Q: What does r2SCAN + T-matrix and Boltzmann transport give for substitutional Zn (ZnC) in carbon (C) (space group Fd-3m, No. 227) (charge +1, 3 unpaired electrons, no free-carrier scattering, 1e20 defects/cm³) (remark: this method missed its lab check on dopants that give free carriers; leaves out scattering by the defect's spin or reorientation)?
A: The average mass-only phonon-defect scattering rate at 4 THz is 1.1 ns⁻¹, the average mass-only phonon-defect scattering rate at 6 THz is 9.1 ns⁻¹, the average mass-only phonon-defect scattering rate at 8 THz is 71 ns⁻¹, the average mass-only phonon-defect scattering rate at 12 THz is 300 ns⁻¹, the average mass-only phonon-defect scattering rate at 16 THz is 80 ns⁻¹ and the average mass-only phonon-defect scattering rate at 24 THz is 75 ns⁻¹.

Task: estimate the PBEsol (partly with r2SCAN force constants) + T-matrix and Boltzmann transport result for W substituting for Sn (WSn) in rutile tin dioxide (charge +2, no free-carrier scattering, 1e20 defects/cm³) (remark: the same calculation in r2SCAN missed its lab check on dopants that give free carriers; the change in the bonds probably reaches beyond the atoms calculated).
Answer: average mass-only phonon-defect scattering rate at 1.5 THz 0.38 ns⁻¹, average mass-only phonon-defect scattering rate at 2 THz 1.9 ns⁻¹, average mass-only phonon-defect scattering rate at 3 THz 23 ns⁻¹, average mass-only phonon-defect scattering rate at 4 THz 14 ns⁻¹, average mass-only phonon-defect scattering rate at 6 THz 8.6 ns⁻¹ and average mass-only phonon-defect scattering rate at 8 THz 16 ns⁻¹

Q: What does HSE06 (partly with r2SCAN force constants) + T-matrix and Boltzmann transport give for substitutional Er (ErSi) in diamond cubic silicon (space group Fd-3m, No. 227) (charge -1, Er relaxed off the site, no free-carrier scattering, 1e20 defects/cm³) (remark: the same calculation in r2SCAN missed its lab check on dopants that give free carriers; from a small supercell, whose images affect the defect strongly; rough, as an atom is too loosely held to be harmonic)?
A: The average mass-only phonon-defect scattering rate at 1 THz is 0.83 ns⁻¹, the average mass-only phonon-defect scattering rate at 1.5 THz is 6.7 ns⁻¹, the average mass-only phonon-defect scattering rate at 2 THz is 56 ns⁻¹, the average mass-only phonon-defect scattering rate at 3 THz is 220 ns⁻¹, the average mass-only phonon-defect scattering rate at 4 THz is 80 ns⁻¹ and the average mass-only phonon-defect scattering rate at 6 THz is 70 ns⁻¹.

Q: What does r2SCAN + T-matrix and Boltzmann transport give for H substituting for O (HO) in β-gallium(III) oxide (threefold (two tetrahedral Ga neighbors) O site, charge +1, no free-carrier scattering, 1e20 defects/cm³) (remark: this method missed its lab check on dopants that give free carriers)?
A: The average mass-only phonon-defect scattering rate at 1.5 THz is 0.016 ns⁻¹, the average mass-only phonon-defect scattering rate at 2 THz is 0.055 ns⁻¹, the average mass-only phonon-defect scattering rate at 3 THz is 0.24 ns⁻¹, the average mass-only phonon-defect scattering rate at 4 THz is 0.93 ns⁻¹ and the average mass-only phonon-defect scattering rate at 6 THz is 7.2 ns⁻¹.

Q: What does r2SCAN + T-matrix and Boltzmann transport give for N substituting for O (NO) in indium gallium zinc oxide (ZnInGaO4) (space group R3m, No. 160) (ordered model, (3 Ga + 1 Zn)-coordinated O site, charge -1, no free-carrier scattering, 1e20 defects/cm³) (remark: this method missed its lab check on dopants that give free carriers; the real, disordered material conducts heat much less well)?
A: The average mass-only phonon-defect scattering rate at 0.5 THz is 4.6e-06 ns⁻¹, the average mass-only phonon-defect scattering rate at 1 THz is 7e-05 ns⁻¹, the average mass-only phonon-defect scattering rate at 1.5 THz is 0.00035 ns⁻¹, the average mass-only phonon-defect scattering rate at 2 THz is 0.00095 ns⁻¹, the average mass-only phonon-defect scattering rate at 3 THz is 0.0047 ns⁻¹ and the average mass-only phonon-defect scattering rate at 4 THz is 0.011 ns⁻¹.

Task: estimate the HSE06 (partly with r2SCAN force constants) + T-matrix and Boltzmann transport result for vanadium substituting for Ga in zinc-blende gallium arsenide (neutral, 2 unpaired electrons, 1e20 defects/cm³) (remark: the same calculation in r2SCAN missed its lab check; leaves out scattering by the defect's spin or reorientation; from a small supercell, whose images affect the defect strongly).
Answer: average mass-only phonon-defect scattering rate at 0.5 THz 0.00075 ns⁻¹, average mass-only phonon-defect scattering rate at 1 THz 0.014 ns⁻¹, average mass-only phonon-defect scattering rate at 1.5 THz 0.10 ns⁻¹, average mass-only phonon-defect scattering rate at 2 THz 0.73 ns⁻¹, average mass-only phonon-defect scattering rate at 3 THz 4.1 ns⁻¹ and average mass-only phonon-defect scattering rate at 4 THz 0.62 ns⁻¹

Q: What does PBEsol (partly with r2SCAN force constants) + T-matrix and Boltzmann transport give for Ga substituting for In (GaIn) in ZB indium phosphide (neutral, 1e20 defects/cm³) (remark: the same calculation in r2SCAN missed its lab check)?
A: The average mass-only phonon-defect scattering rate at 0.5 THz is 0.0091 ns⁻¹, the average mass-only phonon-defect scattering rate at 1 THz is 0.20 ns⁻¹, the average mass-only phonon-defect scattering rate at 1.5 THz is 2.0 ns⁻¹, the average mass-only phonon-defect scattering rate at 2 THz is 15 ns⁻¹ and the average mass-only phonon-defect scattering rate at 3 THz is 17 ns⁻¹.

Q: What does r2SCAN + T-matrix and Boltzmann transport give for In substituting for C (InC) in 4H-silicon carbide (space group P63mc, No. 186) (4H polytype, hexagonal (h) C site, charge +2, 3 unpaired electrons, no free-carrier scattering, 1e20 defects/cm³) (remark: this method missed its lab check on dopants that give free carriers; leaves out scattering by the defect's spin or reorientation)?
A: The average mass-only phonon-defect scattering rate at 2 THz is 1.2 ns⁻¹, the average mass-only phonon-defect scattering rate at 3 THz is 9.6 ns⁻¹, the average mass-only phonon-defect scattering rate at 4 THz is 67 ns⁻¹, the average mass-only phonon-defect scattering rate at 6 THz is 330 ns⁻¹, the average mass-only phonon-defect scattering rate at 8 THz is 81 ns⁻¹ and the average mass-only phonon-defect scattering rate at 12 THz is 75 ns⁻¹.

Task: estimate the HSE06 (partly with r2SCAN force constants) + T-matrix and Boltzmann transport result for As substituting for O (AsO) in wurtzite zinc oxide (space group P63mc, No. 186) (neutral, 1 unpaired electron, 1e20 defects/cm³) (remark: the same calculation in r2SCAN missed its lab check; leaves out scattering by the defect's spin or reorientation; the longest shear waves are probably too slow).
Answer: average mass-only phonon-defect scattering rate at 0.5 THz 0.0088 ns⁻¹ and average mass-only phonon-defect scattering rate at 1 THz 0.14 ns⁻¹

Q: What does PBEsol (partly with r2SCAN force constants) + T-matrix and Boltzmann transport give for Bi substituting for Mg (BiMg) in B1 magnesium oxide (charge +1, no free-carrier scattering, 1e20 defects/cm³) (remark: the same calculation in r2SCAN missed its lab check on dopants that give free carriers)?
A: The average mass-only phonon-defect scattering rate at 2 THz is 18 ns⁻¹, the average mass-only phonon-defect scattering rate at 3 THz is 720 ns⁻¹, the average mass-only phonon-defect scattering rate at 4 THz is 130 ns⁻¹, the average mass-only phonon-defect scattering rate at 6 THz is 42 ns⁻¹, the average mass-only phonon-defect scattering rate at 8 THz is 25 ns⁻¹ and the average mass-only phonon-defect scattering rate at 12 THz is 20 ns⁻¹.

Q: What does PBEsol (partly with r2SCAN force constants) + T-matrix and Boltzmann transport give for Sc substituting for Al (ScAl) in sapphire (aluminum oxide) (neutral, 1e20 defects/cm³) (remark: the same calculation in r2SCAN missed its lab check)?
A: The average mass-only phonon-defect scattering rate at 2 THz is 0.038 ns⁻¹, the average mass-only phonon-defect scattering rate at 3 THz is 0.23 ns⁻¹, the average mass-only phonon-defect scattering rate at 4 THz is 0.93 ns⁻¹, the average mass-only phonon-defect scattering rate at 6 THz is 13 ns⁻¹, the average mass-only phonon-defect scattering rate at 8 THz is 39 ns⁻¹ and the average mass-only phonon-defect scattering rate at 12 THz is 22 ns⁻¹.

Task: estimate the r2SCAN + T-matrix and Boltzmann transport result for Co on Al's site in zinc-blende AlAs (space group F-43m) (charge -1, 3 unpaired electrons, no free-carrier scattering, 1e20 defects/cm³) (remark: this method missed its lab check on dopants that give free carriers; leaves out scattering by the defect's spin or reorientation).
Answer: average mass-only phonon-defect scattering rate at 0.5 THz 0.0029 ns⁻¹, average mass-only phonon-defect scattering rate at 1 THz 0.055 ns⁻¹, average mass-only phonon-defect scattering rate at 1.5 THz 0.38 ns⁻¹, average mass-only phonon-defect scattering rate at 2 THz 2.2 ns⁻¹, average mass-only phonon-defect scattering rate at 3 THz 15 ns⁻¹ and average mass-only phonon-defect scattering rate at 4 THz 8.9 ns⁻¹

Q: What does HSE06 (partly with r2SCAN force constants) + T-matrix and Boltzmann transport give for As substituting for In (AsIn) in bixbyite indium(III) oxide (S6-symmetric In site, charge +2, no free-carrier scattering, 1e20 defects/cm³) (remark: the same calculation in r2SCAN missed its lab check on dopants that give free carriers)?
A: The average mass-only phonon-defect scattering rate at 0.5 THz is 0.0018 ns⁻¹, the average mass-only phonon-defect scattering rate at 1 THz is 0.027 ns⁻¹, the average mass-only phonon-defect scattering rate at 1.5 THz is 0.14 ns⁻¹, the average mass-only phonon-defect scattering rate at 2 THz is 0.50 ns⁻¹, the average mass-only phonon-defect scattering rate at 3 THz is 5.8 ns⁻¹ and the average mass-only phonon-defect scattering rate at 4 THz is 14 ns⁻¹.

Q: What does HSE06 (partly with r2SCAN force constants) + T-matrix and Boltzmann transport give for C on B's site in BN (space group F-43m) (charge +1, no free-carrier scattering, 1e20 defects/cm³) (remark: the same calculation in r2SCAN missed its lab check on dopants that give free carriers)?
A: The average mass-only phonon-defect scattering rate at 3 THz is 0.00020 ns⁻¹, the average mass-only phonon-defect scattering rate at 4 THz is 0.00064 ns⁻¹, the average mass-only phonon-defect scattering rate at 6 THz is 0.0035 ns⁻¹, the average mass-only phonon-defect scattering rate at 8 THz is 0.012 ns⁻¹, the average mass-only phonon-defect scattering rate at 12 THz is 0.085 ns⁻¹ and the average mass-only phonon-defect scattering rate at 16 THz is 0.45 ns⁻¹.

Task: estimate the HSE06 (partly with r2SCAN force constants) + T-matrix and Boltzmann transport result for Cr substituting for B (CrB) in zinc-blende boron arsenide (charge +1, 2 unpaired electrons, no free-carrier scattering, 1e20 defects/cm³) (remark: the same calculation in r2SCAN missed its lab check on dopants that give free carriers; leaves out scattering by the defect's spin or reorientation; from a small supercell, whose images affect the defect strongly).
Answer: average mass-only phonon-defect scattering rate at 1.5 THz 0.070 ns⁻¹, average mass-only phonon-defect scattering rate at 2 THz 0.25 ns⁻¹, average mass-only phonon-defect scattering rate at 3 THz 1.8 ns⁻¹, average mass-only phonon-defect scattering rate at 4 THz 12 ns⁻¹, average mass-only phonon-defect scattering rate at 6 THz 15 ns⁻¹ and average mass-only phonon-defect scattering rate at 8 THz 5.9 ns⁻¹

Q: What does HSE06 (partly with r2SCAN force constants) + T-matrix and Boltzmann transport give for As on Zr's site in monoclinic ZrO2 (space group P21/c) (charge -1, no free-carrier scattering, 1e20 defects/cm³) (remark: the same calculation in r2SCAN missed its lab check on dopants that give free carriers; the host's anharmonic force constants fit less well than usual)?
A: The average mass-only phonon-defect scattering rate at 1.5 THz is 0.016 ns⁻¹, the average mass-only phonon-defect scattering rate at 2 THz is 0.051 ns⁻¹, the average mass-only phonon-defect scattering rate at 3 THz is 0.36 ns⁻¹, the average mass-only phonon-defect scattering rate at 4 THz is 1.4 ns⁻¹, the average mass-only phonon-defect scattering rate at 6 THz is 4.5 ns⁻¹ and the average mass-only phonon-defect scattering rate at 8 THz is 4.3 ns⁻¹.

Task: estimate the HSE06 (partly with r2SCAN force constants) + T-matrix and Boltzmann transport result for S substituting for P (SP) in zinc-blende aluminum phosphide (charge +1, no free-carrier scattering, 1e20 defects/cm³) (remark: the same calculation in r2SCAN missed its lab check on dopants that give free carriers).
Answer: average mass-only phonon-defect scattering rate at 1 THz 5.5e-05 ns⁻¹, average mass-only phonon-defect scattering rate at 1.5 THz 0.00030 ns⁻¹, average mass-only phonon-defect scattering rate at 2 THz 0.0011 ns⁻¹, average mass-only phonon-defect scattering rate at 3 THz 0.0093 ns⁻¹, average mass-only phonon-defect scattering rate at 4 THz 0.047 ns⁻¹ and average mass-only phonon-defect scattering rate at 6 THz 0.058 ns⁻¹

Task: estimate the PBEsol (partly with r2SCAN force constants) + T-matrix and Boltzmann transport result for Y on Si's site in beta-Si3N4 (space group P63/m) (charge -1, no free-carrier scattering, 1e20 defects/cm³) (remark: the same calculation in r2SCAN missed its lab check on dopants that give free carriers; this method makes the pure crystal's conductivity far too high).
Answer: average mass-only phonon-defect scattering rate at 2 THz 0.90 ns⁻¹, average mass-only phonon-defect scattering rate at 3 THz 7.1 ns⁻¹, average mass-only phonon-defect scattering rate at 4 THz 24 ns⁻¹, average mass-only phonon-defect scattering rate at 6 THz 140 ns⁻¹, average mass-only phonon-defect scattering rate at 8 THz 75 ns⁻¹ and average mass-only phonon-defect scattering rate at 12 THz 55 ns⁻¹

Task: estimate the r2SCAN + T-matrix and Boltzmann transport result for Ge substituting for Ga (GeGa) in zinc-blende gallium antimonide (charge +1, no free-carrier scattering, 1e20 defects/cm³) (remark: this method missed its lab check on dopants that give free carriers; the change in the bonds probably reaches beyond the atoms calculated).
Answer: average mass-only phonon-defect scattering rate at 0.5 THz 3.4e-05 ns⁻¹, average mass-only phonon-defect scattering rate at 1 THz 0.00082 ns⁻¹, average mass-only phonon-defect scattering rate at 1.5 THz 0.014 ns⁻¹, average mass-only phonon-defect scattering rate at 2 THz 0.041 ns⁻¹ and average mass-only phonon-defect scattering rate at 3 THz 0.0045 ns⁻¹

Task: estimate the r2SCAN + T-matrix and Boltzmann transport result for H substituting for P (HP) in c-boron phosphide (neutral, H relaxed off the site, 1e20 defects/cm³) (remark: this method missed its lab check).
Answer: average mass-only phonon-defect scattering rate at 1.5 THz 0.031 ns⁻¹, average mass-only phonon-defect scattering rate at 2 THz 0.096 ns⁻¹, average mass-only phonon-defect scattering rate at 3 THz 0.46 ns⁻¹, average mass-only phonon-defect scattering rate at 4 THz 1.4 ns⁻¹, average mass-only phonon-defect scattering rate at 6 THz 6.7 ns⁻¹ and average mass-only phonon-defect scattering rate at 8 THz 26 ns⁻¹

Task: estimate the PBEsol (partly with r2SCAN force constants) + T-matrix and Boltzmann transport result for Ge on P's site in zinc-blende GaP (space group F-43m) (charge -1, no free-carrier scattering, 1e20 defects/cm³) (remark: the same calculation in r2SCAN missed its lab check on dopants that give free carriers).
Answer: average mass-only phonon-defect scattering rate at 0.5 THz 0.0040 ns⁻¹, average mass-only phonon-defect scattering rate at 1 THz 0.076 ns⁻¹, average mass-only phonon-defect scattering rate at 1.5 THz 0.54 ns⁻¹, average mass-only phonon-defect scattering rate at 2 THz 3.5 ns⁻¹ and average mass-only phonon-defect scattering rate at 3 THz 11 ns⁻¹

Task: estimate the PBEsol (partly with r2SCAN force constants) + T-matrix and Boltzmann transport result for H substituting for As (HAs) in zinc-blende indium arsenide (charge +2, H relaxed off the site, like an interstitial beside a vacancy, no free-carrier scattering, 1e20 defects/cm³) (remark: the same calculation in r2SCAN missed its lab check on dopants that give free carriers; the host's gap nearly or wholly closes in this functional).
Answer: average mass-only phonon-defect scattering rate at 0.5 THz 0.030 ns⁻¹, average mass-only phonon-defect scattering rate at 1 THz 0.65 ns⁻¹, average mass-only phonon-defect scattering rate at 1.5 THz 8.9 ns⁻¹ and average mass-only phonon-defect scattering rate at 2 THz 13 ns⁻¹

Q: What does HSE06 (partly with r2SCAN force constants) + T-matrix and Boltzmann transport give for Mg substituting for Ga (MgGa) in wurtzite gallium nitride (charge -1, no free-carrier scattering, 1e20 defects/cm³) (remark: the same calculation in r2SCAN missed its lab check on dopants that give free carriers)?
A: The average mass-only phonon-defect scattering rate at 1 THz is 0.018 ns⁻¹, the average mass-only phonon-defect scattering rate at 1.5 THz is 0.088 ns⁻¹, the average mass-only phonon-defect scattering rate at 2 THz is 0.27 ns⁻¹, the average mass-only phonon-defect scattering rate at 3 THz is 1.3 ns⁻¹, the average mass-only phonon-defect scattering rate at 4 THz is 4.5 ns⁻¹ and the average mass-only phonon-defect scattering rate at 6 THz is 35 ns⁻¹.